Computed values

formula  space group  case  theory  remark  result
AlGa3S2Se4  Cm  -  HSE  -  calculated band gap 2.86 eV
Ba3SrNb2O9  P-3m1  -  r²SCAN  without LO-TO splitting  highest zone-center phonon frequency 830 cm⁻¹
Sn2Cd2ZnTe5  R3m  -  GGA-PBEsol  doubtful  mean electronic relative permittivity 10.96; long-wavelength refractive index (mean over directions) 3.311
CaMg2Zn3  P4/mmm  -  r²SCAN  -  lattice constant a 3.350 Å; lattice constant c 10.38 Å; density 4.060 g/cm³; mean distance to the nearest neighbour 2.882 Å; mean distance from Mg to its 14 nearest neighbours 3.069 Å
SrFeRhP2  I-4m2  -  r²SCAN  -  density of states within about 0.2 eV of the Fermi level 0.357 states/eV per atom
Ag5In  P4/mmm  -  HSE  -  formation energy -0.01 eV per atom
C54 TiSi2  Fddd  -1.2% uniaxial strain along [001]  HSE  -  density of states within about 0.2 eV of the Fermi level 0.292 states/eV per atom
BaHBrCl  Pm  (001) in-plane biaxial strain of +1%  HSE  -  calculated band gap 6.24 eV